HSE06 run on monoclinic CsGaP4Si3 (P2_1/m, No. 11) finished: calculated least direct gap = 2.34 eV, calculated band gap with spin-orbit coupling = 2.10 eV
r²SCAN run on cubic Cd2Cr3IrS8 (P4_332, No. 212) finished: magnetic moment = 0.64 μB/atom
r2SCAN+rVV10, harmonic run on HgMo2Te4 (R-3m) finished: lowest optical phonon at Γ (negative if imaginary) by r2SCAN = 16 cm⁻¹, highest phonon at Γ without the LO shift by r2SCAN = 292 cm⁻¹, lowest phonon among the waves that double the cell (negative if imaginary) by r2SCAN = 9 cm⁻¹, most imaginary phonon (negative, or 0 if there is none) by r2SCAN = 0 cm⁻¹, top of the phonon spectrum by r2SCAN = 292 cm⁻¹, mean phonon frequency by r2SCAN = 141 cm⁻¹
r²SCAN run on monoclinic ordered LaGe0.5Si0.5(001) surface (P2_1/m, No. 11) finished: adsorption energy of whole N2 in r2SCAN = -1.04 eV
r²SCAN run on NaBa12Ag6 (Im-3), (111) surface finished: surface energy = 0.39 J/m2
r²SCAN run on tetragonal N2SiZn (P4_12_12, No. 92) finished: density = 4.75 g/cm³, energy above competing phases = 46 meV/atom, cohesive energy = 4.85 eV/atom
r²SCAN run on Ca2C3 (Pa-3) finished: formation energy = -0.26 eV/atom
r²SCAN run on trigonal C2Ge2Ta3 (P-3m1, No. 164) finished: volume = 14.2 Å³/atom
r²SCAN run on cubic AlAuLi(110) surface (F-43m, No. 216) (remark: perhaps lowered by a distortion) finished: surface energy = 0.59 J/m2
RPBE run on tetragonal Fe3MnSi4Th4(001) surface (P-42m, No. 111) (remark: on (001), next to Fe, Si and Th) finished: energy of N2's fragments side by side in RPBE = -0.99 eV
HSE06+TS (on r2SCAN+rVV10's structures) run on rhombohedral Mo2O11Sb2 (R32, No. 155), scheme: MBD-FI, parts: layers finished: exfoliation energy in HSE06+TS = 28.7 meV/Å²
r²SCAN run on tetragonal Hf2MoSi2V (P-4m2, No. 115) finished: shear modulus = 58 GPa, Young's modulus = 157 GPa
r²SCAN run on orthorhombic O3Sc2 (Pbcn, No. 60) finished: density = 4.05 g/cm³, energy above competing phases = 71 meV/atom, cohesive energy = 7.10 eV/atom [measured: O3Sc2 (Ia-3): cohesive energy 7.07 eV per atom (heats of formation); O3Sc2 (cubic, Ia-3): density 3.85 g/cm³]
optB86b-vdW run on rhombohedral F6Te (R-3, No. 148) finished: magnetic moment = 0.00 μB/atom
r²SCAN run on triclinic O41Te20 (P1, No. 1) finished: hole self-trapping energy = 1.27 eV, depth of the self-trapped hole's level = 2.60 eV
RPBE run on rhombohedral Al3Au2Sn(0001) surface (R-3m, No. 166), slab: large finished: adsorption energy of O by RPBE = 1.03 eV